Simulation summary

With GGA-PBE, we obtain for a sheet of CuO (on the lattice of SnO) an average nearest-neighbor distance of 1.944 Å, a geometric thickness (center to center of the outermost atoms) of 0.546 Å and an average of the 4 shortest interatomic distances from the Cu site of 1.944 Å.
Calculations on Hf4ZrTa5Si6 (P3) (+3.6% biaxial strain in the (0001) plane, other dimensions held) with GGA-PBEsol yield an average nearest-neighbor distance of 2.706 Å, a shortest Ta–neighbor distance in the first coordination shell of 2.653 Å and a longest Ta bond length in the first coordination shell of 2.914 Å.
With GGA-PBEsol, we obtain for LuVO3 (Pm-3m) (on the lattice of LaVO3) an average nearest-neighbor distance of 2.080 Å and an average of the 12 shortest interatomic distances from the Lu site of 2.716 Å.
With GGA-PBEsol, we obtain for MoNb7 (Pm-3) (cell parameters taken from W7Mo) an average nearest-neighbor distance of 2.562 Å and a first-shell ⟨d⟩ at the Nb site of 2.908 Å.
With GGA-PBEsol, we obtain for a two-dimensional (2D) nanosheet of AuBr an average nearest-neighbor distance of 2.755 Å, a geometric thickness (center to center of the outermost atoms) of 4.272 Å, an a-axis lattice constant of 4.091 Å and an average of the 7 shortest interatomic distances from the Au site of 2.766 Å.
With GGA-PBE, we obtain for Ga3InSb4 (Pmm2) (cell parameters taken from InAl3Sb4) an average nearest-neighbor distance of 2.715 Å and an average of the 4 shortest interatomic distances from the Ga site of 2.707 Å.
Calculations on B20 NiSi (+2% strain along [001], no Poisson relaxation) with GGA-PBEsol yield an average nearest-neighbor distance of 2.356 Å, a shortest Si–neighbor distance in the first coordination shell of 2.356 Å and a longest Si bond length in the first coordination shell of 2.455 Å.
Calculations on a two-dimensional (2D) nanosheet of SnSiS2Se2 (-1.2% equibiaxial in-plane strain) with GGA-PBEsol yield an average nearest-neighbor distance of 2.419 Å, a geometric thickness (center to center of the outermost atoms) of 2.980 Å, a shortest Sn–neighbor distance in the first coordination shell of 2.547 Å and a longest Sn bond length in the first coordination shell of 2.636 Å.
With GGA-PBE, we obtain for In2K2IClBr2 (P4mm) (cell parameters taken from Tl2In2IClBr2) an average nearest-neighbor distance of 3.271 Å and an average of the 2 shortest interatomic distances from the K site of 3.146 Å.
Calculations on CuPt-ordered Ga2AsSb (cell parameters taken from Al2AsSb) with GGA-PBEsol yield an average nearest-neighbor distance of 2.514 Å and an average of the 4 shortest interatomic distances from the Ga site of 2.564 Å.
Calculations on cinnabar-type HgO (+1.5% strain along [1-100], no Poisson relaxation) with PBE+D3(BJ) (remark: doubtful) yield an average nearest-neighbor distance of 2.069 Å, a shortest O–neighbor distance in the first coordination shell of 2.068 Å and a longest O bond length in the first coordination shell of 2.069 Å.
Calculations on HfPtPbO4 (I4mm) (cell parameters taken from PbPdHfO4) with rVV10 yield an average nearest-neighbor distance of 2.043 Å and an average of the 4 shortest interatomic distances from the Pt site of 1.984 Å.
With GGA-PBEsol, we obtain for WO2 (Pa-3) (cell parameters taken from SnO2) an average nearest-neighbor distance of 2.091 Å and an average of the 6 shortest interatomic distances from the W site of 2.091 Å.
Calculations on Ag3KSe2 (C2/m) (ε_biax = +2.4% in the (010) plane, all other strains zero) with GGA-PBEsol yield an average nearest-neighbor distance of 2.750 Å, a shortest Se–neighbor distance in the first coordination shell of 2.593 Å and a longest Se bond length in the first coordination shell of 2.747 Å.
Calculations on HgMn (P4/mmm) (cell parameters taken from PdHg) with GGA-PBEsol yield an average nearest-neighbor distance of 2.838 Å and an average of the 12 shortest interatomic distances from the Mn site of 2.900 Å.
With GGA-PBE, we obtain for CdZnSn2O6 (R3) (+1.2% shear strain between [0001] and [11-20]) an average nearest-neighbor distance of 2.086 Å, a shortest Cd–neighbor distance in the first coordination shell of 2.226 Å and a longest Cd bond length in the first coordination shell of 2.531 Å.
Calculations on a two-dimensional (2D) nanosheet of WZnO4 (+2% equibiaxial in-plane strain) with GGA-PBEsol yield an average nearest-neighbor distance of 1.864 Å, a geometric thickness (center to center of the outermost atoms) of 4.321 Å, a shortest Zn–neighbor distance in the first coordination shell of 1.979 Å and a longest Zn bond length in the first coordination shell of 2.003 Å.
With GGA-PBEsol, we obtain for VInO4 (Cmmm) (cell parameters taken from FeVO4) an average nearest-neighbor distance of 1.796 Å and an average of the 6 shortest interatomic distances from the In site of 1.974 Å.
Calculations on SiO2 (C2/c) (+1.6% strain along [001], no Poisson relaxation) with GGA-PBEsol yield an average nearest-neighbor distance of 1.616 Å, a shortest Si–neighbor distance in the first coordination shell of 1.612 Å and a longest Si bond length in the first coordination shell of 1.622 Å.
Calculations on CrTi2Zr2N5 (Immm) (+4.5% strain along [100], no Poisson relaxation) with GGA-PBEsol yield an average nearest-neighbor distance of 2.164 Å, a shortest Cr–neighbor distance in the first coordination shell of 2.183 Å and a longest Cr bond length in the first coordination shell of 2.198 Å.
Calculations on MoWS2Te2 (P3m1) (ε_biax = +1.5% in the (0001) plane, all other strains zero) with PBE+D3(BJ) yield an average nearest-neighbor distance of 2.530 Å, a shortest Mo–neighbor distance in the first coordination shell of 2.433 Å and a longest Mo bond length in the first coordination shell of 2.714 Å.
With GGA-PBEsol, we obtain for Ni2Fe3 (Fmmm) (ε_biax = +1% in the (001) plane, all other strains zero) an average nearest-neighbor distance of 2.412 Å, a shortest Fe–neighbor distance in the first coordination shell of 2.408 Å and a longest Fe bond length in the first coordination shell of 3.074 Å.
With GGA-PBE, we obtain for ZrHf3O8 (Amm2) (+1% strain along [001], no Poisson relaxation) an average nearest-neighbor distance of 2.063 Å, a shortest O–neighbor distance in the first coordination shell of 2.058 Å and a longest O bond length in the first coordination shell of 2.076 Å.
With GGA-PBE, we obtain for In4P2AsSb (R3m) (ε_biax = +1.6% in the (0001) plane, all other strains zero) an average nearest-neighbor distance of 2.656 Å, a shortest Sb–neighbor distance in the first coordination shell of 2.800 Å and a longest Sb bond length in the first coordination shell of 2.884 Å.
Calculations on Ru5GeSi4 (R-3m) (+2.4% shear deformation between [1-100] and [11-20]) with r²SCAN yield an average nearest-neighbor distance of 2.507 Å, a shortest Ge–neighbor distance in the first coordination shell of 2.536 Å and a longest Ge bond length in the first coordination shell of 2.588 Å.
Calculations on cristobalite-type AlPO4 (I-4) (on the lattice of AlAsO4) with GGA-PBEsol (remark: doubtful) yield an average nearest-neighbor distance of 1.568 Å.
With GGA-PBEsol, we obtain for Si3GeSn2 (I-4m2) (+4.5% shear strain between [001] and [110]) an average nearest-neighbor distance of 2.499 Å, a shortest Ge–neighbor distance in the first coordination shell of 2.441 Å and a longest Ge bond length in the first coordination shell of 2.475 Å.
With GGA-PBE, we obtain for Cu4Ni2Co (Imm2) (+2.25% strain along [010], no Poisson relaxation) an average nearest-neighbor distance of 2.481 Å, a shortest Co–neighbor distance in the first coordination shell of 2.466 Å and a longest Co bond length in the first coordination shell of 2.583 Å.
With r²SCAN, we obtain for Ni3B (Pnma) (+2.4% uniaxial strain along [010], other dimensions held) an average nearest-neighbor distance of 2.014 Å, a shortest B–neighbor distance in the first coordination shell of 2.012 Å and a longest B bond length in the first coordination shell of 2.334 Å.
With GGA-PBEsol, we obtain for Li2Ge2O5 (Ccc2) (cell parameters taken from Li2Si2O5) an average nearest-neighbor distance of 1.749 Å and an average of the 4 shortest interatomic distances from the Ge site of 1.744 Å.
Calculations on a two-dimensional (2D) nanosheet of Mo2WS6 (+0.8% equibiaxial in-plane strain) with GGA-PBEsol yield an average nearest-neighbor distance of 2.397 Å, a geometric thickness (center to center of the outermost atoms) of 3.109 Å, a shortest Mo–neighbor distance in the first coordination shell of 2.395 Å and a longest Mo bond length in the first coordination shell of 2.406 Å.
With GGA-PBEsol, we obtain for Pd2GeSi (P2_1) (ε_biax = +1.6% in the (001) plane, all other strains zero) an average nearest-neighbor distance of 2.507 Å, a shortest Ge–neighbor distance in the first coordination shell of 2.638 Å and a longest Ge bond length in the first coordination shell of 3.401 Å.